We ran HSE06+D3(BJ) on C26H28N4O2 (No. 14) (pressure: 0.5 GPa) (remark: doubtful: the cell isn't fully relaxed; without LO-TO splitting) and found that its ω_max(Γ) is 3281 cm-1.